compound & symmetry & system & method & remark & result \\
\hline
zinc-blende gallium arsenide & - & $\mathrm{O_{As}}$–$\mathrm{Si_{As}}$ complex, charge 0, Cs symmetry, local vibrational mode: the 3rd highest of 6 & r2SCAN meta-GGA & - & vibrational frequency in the harmonic approximation 392 cm^-1; harmonic frequency calculated in the 64-atom host supercell with one k-point 396 cm^-1; harmonic vibrational frequency with ¹⁸O substituted for ¹⁶O at the defect O atom 372 cm^-1 \\
CH2CHCHCH2 adsorbed on Si-terminated hexagonal MoSi2(10-11) & - & - & rev-vdW-DF2 & - & ΔZPE of adsorption 0.06 eV; q$_{Bader}$(ads) -1.10 e; ΔΦ upon adsorption (1 adsorbate per 1.07 nm²) -0.42 eV; largest harmonic frequency of the adsorbed species 3076 cm^-1 \\
carbon (C) & #227 & $\mathrm{B_{C}}$–$\mathrm{S_{C}}$ complex, charge 0, spin 1/2, about Cs symmetry, nucleus: B with 3 C at 1.55 to 1.56 Å and 1 S at 1.72 Å, part of the defect, 1.72 Å from the atom with the most spin & r²SCAN on HSE06 geometries & - & ¹¹B nuclear quadrupole coupling eQV_zz/h 1.97 MHz; Voronoi spin population of the atom 0.002 electrons \\
reaction MoH2(EtCp)2* → MoH2(EtCp)* + (EtCp)* on Mo(110) precovered with 9.1 CO per nm² & - & supercell area of 1.75 nm² & harmonic transition-state theory on r²SCAN+rVV10//rev-vdW-DF2 & the same calculation in rev-vdW-DF2 missed its lab check on clean surfaces' barriers; the barrier may be far too high, as the path may not begin at the reactant's lowest pose; the barrier may be far too high, as the top wasn't joined to the reactant; no saddle, as the path falls straight to the products; may be too fast, as any rise to the separated fragments isn't counted & log₁₀ of the reaction probability per gas-surface collision at 300 °C, without blocking by the layer 0.0 \\
zircon (ZrSiO$_{4}$) & - & $\mathrm{H_{i}}$–$\mathrm{H_{i}}$ complex, charge +1, spin 1/2, about C1 symmetry, nucleus: O with 1 Si at 1.61 Å and 2 Zr at 2.16 to 2.21 Å, 2.16 Å from the atom with the most spin & PBEsol on HSE06 geometries & this charge is never the stable one & Fermi contact hyperfine coupling a$_{iso}$ of ¹⁷O 1.73 MHz; anisotropic ¹⁷O hyperfine coupling constant b (A∥ = a + 2b) -1.23 MHz; Voronoi spin population of the atom 0.027 electrons \\
α-cristobalite SiO2(101) with 4.9 single silanols per nm² & - & N atom (in C6H18N3Zr; bonded to 2 C and Zr; one of 2 alike) of the adsorbed product of the step O-Zr(NEtMe)3* + NH3 → O-Zr(NH2)(NEtMe)2* + HNEtMe (earlier: Zr(NEtMe)4 binds at O-H and loses NEtMe as HNEtMe), coverage 0.61 per nm² & r²SCAN ΔSCF on r²SCAN+rVV10 geometries & not checked against measurements; the product may have lower forms & N 1s core-level shift with respect to N bound to 2 C and Zr in gaseous Zr(NEtMe)4 0.20 eV; initial-state part of the N 1s shift (relative to N bonded to 2 C and Zr in gaseous Zr(NEtMe)4) 0.66 eV; final-state (screening) part of the N 1s shift (relative to N bonded to 2 C and Zr in gaseous Zr(NEtMe)4) -0.46 eV \\
sapphire (alumina) & - & $\mathrm{N_{i}}$, defect charge of +3 & DFT (PBEsol) & - & d(N–O) for the 3 closest O atoms 1.44 Å; N–O bond-stretching force constant (3 nearest O neighbours) 9.3 eV/Å²; distance between N and its nearest Al neighbour 2.12 Å; spring constant for stretching between nitrogen and the closest aluminum atom 4.9 eV/Å²; N–Al distance to the 2nd nearest Al atom 2.29 Å; k$_{stretch}$(N–Al) for the 2nd closest Al atom to N 6.3 eV/Å² \\
H at the Σ5 (210)[001] symmetric tilt grain boundary of Al (fcc) & - & 1.12 solutes per nm² of boundary & RPBE & the same calculation in r2SCAN missed its lab check & segregation energy at the most favorable segregation site, referenced to the lowest-energy bulk Al site (negative means segregation is favorable) -0.29 eV \\
fluorinated m-HfO$_{2}$(001) with 7.6 bridging F nm⁻², plus 0.9 nm⁻² O → 2 F replacements & - & recoil ejection of HfF from the surface, outward normal kick, whole HfF moiety with shared ligands, anchored by 5 Hf-O, 1 Hf-F and 1 F-Hf bonds, Hf 2.23 Å below the highest atom, 1.06 nm² cell, 0 K & HSE06 on r²SCAN geometries & not checked against measurements & unrelaxed removal energy of neutral HfF (all atoms fixed) 21.66 eV \\
reaction of [Hg(C$_{2}$H$_{7}$NO)(H$_{2}$O)$_{3}$]²⁺ with C$_{2}$H$_{7}$NO in water to give [Hg(C$_{2}$H$_{7}$NO)$_{2}$]²⁺ and 3 H$_{2}$O & - & ligand, in any protonation state: ethanolamine & LC-ωPBE-D3(BJ)/SMD//B3LYP-D4 with no outer waters & the same calculation in ωB97M-V/SMD missed its lab check; the method's mean absolute error on like measurements is 10.4 log units & log10 of the association constant at 25 °C 17.2 \\
conversion of adsorbed CH$_{3}$CH(CH$_{3}$)OH to adsorbed CH$_{3}$C(CH$_{3}$)OH plus adsorbed hydrogen on Ru(0001) covered beforehand by 1.3 DMBD per nm² & - & 1.59 nm² cell, dmbd: 2,3-dimethylbutadiene & optB88-vdW//rev-vdW-DF2 & the same calculation in rev-vdW-DF2 missed its lab check on clean surfaces' barriers; the clean surface's cell may differ in width & transition-state destabilisation relative to the clean surface, both energies referenced to the gas (positive = less stable) 0.00 eV \\
beta-silicon nitride & #176 & $\mathrm{Ir_{Si}}$, charge 0, spin 1/2, about Cs symmetry, nucleus: Si with 4 N at 1.71 to 1.76 Å, 2.97 Å from the atom with the most spin, mean of 2 alike & HSE06 hybrid DFT & the isotropic part lacks core polarization & ²⁹Si a$_{iso}$ -14.6 MHz; ²⁹Si dipolar hyperfine coupling T (A∥ = a$_{iso}$ + 2T) -1.14 MHz \\
cubic yttrium oxide & #206 & $\mathrm{Si_{Y}}$–$\mathrm{V_{O}}$ complex, charge +2, spin 1/2, on the Y site with 6 O at a mean 2.28 Å, about C1 symmetry, nucleus: O with 1 Si at 1.68 Å and 3 Y at 2.46 to 2.76 Å, 2.46 Å from the atom with the most spin & DD-PBE0 on HSE06 geometries & - & Fermi contact hyperfine coupling a$_{iso}$ of ¹⁷O -13.6 MHz; anisotropic ¹⁷O hyperfine coupling constant b (A∥ = a + 2b) -2.37 MHz; nuclear quadrupole coupling constant of ¹⁷O -3.99 MHz; Voronoi spin population of the atom 0.045 electrons \\
c-silicon & - & $\mathrm{C_{Si}}$–$\mathrm{Te_{Si}}$ complex, charge state +1, total spin 1/2, approximate point group C3v & PBEsol on HSE06 geometries & sensitive to the k-mesh & net unpaired spin on all carbon atoms combined 0.25 electrons; net unpaired spin on all silicon atoms combined 0.72 electrons; net unpaired spin on all tellurium atoms combined 0.02 electrons \\
alpha-gallium nitride & - & $\mathrm{Al_{Ga}}$–$\mathrm{F_{N}}$ complex, charge +1, spin 1/2, about Cs symmetry, nucleus: Ga with 4 N at 1.94 to 1.95 Å, 3.13 Å from the atom with the most spin, mean of 2 alike & r²SCAN on HSE06 geometries & this charge is never the stable one; the sign means little, as η is near 1 & e²qQ/h for ⁶⁹Ga -3.56 MHz \\
free-standing graphene with a divacancy and a single Br atom & - & translocation transition state & rev-vdW-DF2 on r²SCAN+rVV10 geometries & bonds of the sheet break open & M$_{tot}$ (spin) 1 Bohr magnetons \\